Calculated properties

According to RPBE, Al2AsP in P-4m2 has a formation energy referenced to the F$\bar{4}$3m phases of AlAs and AlP of 8.196 meV atom⁻¹.